First-principles data

Calculations on RuCoNiSi6 [P3m1] (-0.75% biaxial strain in the (0001) plane) with DFT (LDA) yield a V/N of 13.0 Å^3/atom.